First-principles data

Calculations on ZrSn3Se6Te2 (P1) with rev-vdW-DF2 (remark: doubtful: the cell and its end members may not have kept one structure) yield an energy of mixing from Zr2Se3Te and Sn2Se3Te in the Cc structure of 29.25 meV/atom.